rev-vdW-DF2 predicts that Ru(chd)(CO)3 adsorbed on Ru(0001) precovered with 7.5 NH per nm² (1.59 nm² cell, chd: 1,3-cyclohexadiene) has a shortest Ru_ads–Ru_surf distance of 2.72 Å, a shortest interfacial C–Ru bond, adsorbate C to surface Ru of 1.97 Å, a shortest interfacial O–Ru bond, adsorbate O to surface Ru of 2.21 Å, a longest Ru-C bond length in the adsorbate of 2.25 Å, a longest C-C bond length in the adsorbate of 1.54 Å and a longest C-O bond length in the adsorbate of 1.26 Å.